{"formula": "second transition state in the aqueous cleavage of the Si-N bond of SiF3-NHSiH3 (a cluster model of silicon nitride) by HF with H3O⁺", "case": "3 further explicit waters, etchant at 1 mol/L, its parts already together, associative path; at this point: H transfer", "xc": "ωB97M-V/SMD//B3LYP-D4", "Si-N WBO (bond to leaving group)": 0.64, "partial charge on the central Si from IAO population analysis [e]": 2.03, "IAO atomic charge on the departing N atom [e]": -1.09}